{"formula": "Pd2Se3", "sg": "R-3m", "xc": "rVV10", "formation energy [eV per atom]": -0.22}
{"formula": "Cu3Ti2", "sg": "I4/mmm", "case": "+1% biaxial strain in the (001) plane, other dimensions held", "xc": "HSE", "remark": "doubtful: the k-mesh, or the interpolation on it, may be too coarse", "magnetic moment per atom [μB/atom]": 0.31}
{"formula": "Lu3Sb2Te", "sg": "P6_3/mmc", "xc": "r²SCAN", "density ρ [g/cm3]": 8.826, "nearest-neighbor distance averaged over all atoms [Å]": 3.003, "a-axis length [Å]": 4.300, "cell parameter along the c axis [Å]": 21.06, "Lu-site bond length averaged over the 6 nearest neighbours [Å]": 3.042}
{"formula": "MgSnF6", "sg": "P312", "xc": "PBEsol+D3(BJ)", "remark": "without LO-TO splitting", "maximum zone-center phonon frequency (no LO-TO splitting) [cm-1]": 571}